{"formula": "In impurity at the Σ5 (210)[001] symmetric tilt grain boundary in face-centered cubic Ir", "case": "solute swapped for an Ir atom 1.9 Å from the plane of the boundary, one per 0.83 nm² of boundary area", "xc": "r2SCAN", "remark": "this method missed its lab check", "segregation energy ΔE_seg from a bulk Ir substitutional site (negative if bound) [eV]": -0.73}